Simulation summary

[r2SCAN meta-GGA] low-density amorphous InGaZnO4 (5.53 g/cm³), Zn atom (bonded to 4 O at 1.90 to 2.10 Å), defect-free, quenched sample 8 (remark: such values missed their lab check; a learned potential made the glass): C_Q(⁶⁷Zn) = 24.7 MHz, asymmetry η_Q of the quadrupole coupling tensor = 0.44